Computed values

* rutile TiO2 with 1 Be for Ti and 1 O vacancy in 12 formula units, lowest arrangement found, stress-free, space group P1, the ideal rutile cell's axes a ≤ b, single domain at 0 K and fixed strain: r2SCAN+rVV10 with PBEsol's Born charges and ε∞ (remark: this method missed its lab check; the cell is polar, so this may be a frozen ferroelectric's response; undoped rutile TiO2 comes out much too soft) large-signal permittivity along c over ±1 MV/cm 150, dielectric polarization induced by a c-axis bias of 1 MV/cm of the stiffer polarity 12.69 μC cm⁻², stored energy density U for a 1 MV/cm field in the less polarizable sense of the c axis 5.54 J/cm³, field-induced polarisation along c at 1 MV/cm, softer sense 13.73 μC cm⁻², volumetric energy density stored on charging to 1 MV/cm along c with the softer bias polarity 6.13 J/cm³
* LaAlO3 perovskite, (111)-oriented film under +2% biaxial strain, space group R-3c, pseudocubic axes with a ≤ b ≤ c, single domain, 0 K, constant strain: DFT (LDA) (remark: not checked against measurements) out-of-plane dielectric constant between fields of ±1 MV/cm 27.7, P(1 MV/cm) − P(0) along the film normal 2.37 μC cm⁻², out-of-plane energy storage density at 1 MV/cm 1.18 J/cm³